DFT results

According to HSE06 hybrid DFT, Ta2Si in I4/mcm (+2.4% biaxial strain in the (110) plane) has a density of states within about 0.2 eV of the Fermi energy of 0.406 states/eV per atom, an energy difference ΔE with respect to the unstrained lattice of 23.10 meV atom⁻¹ and an average in-plane normal stress (+ tensile, − compressive) of 9.309 GPa.